{"formula": "LiZnInN2", "sg": "P-4m2", "xc": "HSE06 hybrid DFT", "formation energy per atom [eV atom⁻¹]": -0.1}
{"formula": "BaY4Ga2Te4", "sg": "P6_3/mmc", "xc": "r2SCAN meta-GGA", "formation energy per atom [eV atom⁻¹]": -1.4}
{"formula": "Mg2SbN3", "sg": "P4_2/mnm", "xc": "HSE06 hybrid DFT", "calculated Eg^dir [eV]": 2.79, "ρ_calc [g cm⁻³]": 4.20, "decomposition energy (negative if stable) [meV atom⁻¹]": 82}
{"formula": "Ca3IrN3", "sg": "Cmcm", "case": "(010) surface", "xc": "r2SCAN meta-GGA", "surface formation energy [J/m^2]": 0.5}
{"formula": "silicon(IV) oxide (SiO2)", "sg": "I-42d", "xc": "HSE06 hybrid DFT", "calculated Eg [eV]": 7.4, "measured": "SiO2 (phase not stated): band gap 9.0 eV (indirect)"}
{"formula": "ScZrV2O6", "sg": "R3", "xc": "r2SCAN meta-GGA", "total magnetic moment per atom [μ_B/atom]": 0.0}
{"formula": "Ag2HgCl4", "sg": "Cmmm", "case": "(110) surface", "xc": "r²SCAN+rVV10", "remark": "may be polar", "surface formation energy [J/m^2]": 0.6}
{"formula": "Fe2Cr3O12", "sg": "P2_1/c", "xc": "r2SCAN meta-GGA", "formation energy per atom [eV atom⁻¹]": -1.7}
{"formula": "WPtP", "sg": "Pnma", "xc": "DFT (PBEsol)", "shear modulus G [GPa]": 59, "Young's modulus [GPa]": 163}
{"formula": "BeAlSnP3", "sg": "Imm2", "xc": "r2SCAN meta-GGA", "shear modulus G [GPa]": 51, "Young's modulus [GPa]": 126}
{"formula": "SrZn2Al2Ge2", "sg": "R-3m", "xc": "r2SCAN meta-GGA", "V/N [Å3/atom]": 20}
{"formula": "Ba3LaAlGeO8", "sg": "Pc", "xc": "r2SCAN meta-GGA", "V/N [Å3/atom]": 16}